DFT results

PBEsol gives Fe$_{7}$Mn [Cmmm] ((010) plane strained biaxially by +1%, remaining dimensions unchanged) an electronic density of states near the Fermi level (within about 0.2 eV) of 1.022 states/eV per atom, a spin polarization ratio near the Fermi energy of 45.42 %, a maximum local spin moment of 2.174 μ_B, a strain energy E$_{s}$ of 3.486 meV/atom and a mean in-plane stress σ$_{∥}$ (positive = tensile) of 5.063 GPa. PBE+U gives Sr2VNbO6 [P4/mmm] (-2.25% biaxial strain in the (001) plane) an electronic density of states near the Fermi level (within about 0.2 eV) of 0.263 states/eV per atom, a spin polarization ratio near the Fermi energy of 97.07 % and a maximum local spin moment of 1.726 μ_B. PBEsol predicts that PdPtSi$_{2}$ [P2$_{1}$/m] (uniaxial strain ∥ [100]: -1%) has an electronic density of states near the Fermi level (within about 0.2 eV) of 0.235 states/eV per atom, a strain energy E$_{s}$ of 1.081 meV/atom and a uniaxial stress (tension positive) of -2.066 GPa. PBEsol gives InGa2As2Sb [P3m1] (+3% biaxial strain in the (0001) plane) (remark: doubtful) an electronic density of states near the Fermi level (within about 0.2 eV) of 0.039 states/eV per atom. WC gives WRuN$_{2}$ [P4/mmm] (cell parameters taken from ZrWN$_{2}$) an electronic density of states near the Fermi level (within about 0.2 eV) of 0.875 states/eV per atom and an average v$_{F}$ of 3.344 10⁵ m/s. PBEsol gives gamma-Nb$_{4}$N$_{3}$ [I4/mmm] (-1.2% biaxial strain parallel to (001)) an electronic density of states near the Fermi level (within about 0.2 eV) of 0.395 states/eV per atom, a strain energy E$_{s}$ of 8.148 meV/atom and a mean in-plane stress σ$_{∥}$ (positive = tensile) of -9.392 GPa. r2SCAN gives Cu3Ni3In2Sb2 [Pmm2] (remark: doubtful: the k-mesh, or the interpolation on it, may be too coarse) an electronic density of states near the Fermi level (within about 0.2 eV) of 0.355 states/eV per atom. r2SCAN predicts that Al$_{3}$CuCo [I4mm] (+2% biaxial strain parallel to (001)) has an electronic density of states near the Fermi level (within about 0.2 eV) of 0.386 states/eV per atom. PBE gives rock-salt NbC [Fm-3m] an electronic density of states near the Fermi level (within about 0.2 eV) of 0.372 states/eV per atom, an average v$_{F}$ of 8.022 10⁵ m/s, a direction-averaged Drude plasma frequency of 7.453 eV and a direction-averaged ρλ of 7.175 10⁻¹⁶ Ω m². LDA gives Fe3Co2 [Fmmm] an electronic density of states near the Fermi level (within about 0.2 eV) of 1.321 states/eV per atom, a spin polarization ratio near the Fermi energy of -32.13 % and a maximum local spin moment of 2.351 μ_B. PBE predicts that ordered ZnSe$_{0.5}$Te$_{0.5}$ [R$\bar{3}$m] has an electronic density of states near the Fermi level (within about 0.2 eV) of 0.324 states/eV per atom and an average v$_{F}$ of 5.873 10⁵ m/s. PBE predicts that ordered Mg$_{0.375}$Cd$_{0.625}$ [P3m1] has an electronic density of states near the Fermi level (within about 0.2 eV) of 0.343 states/eV per atom.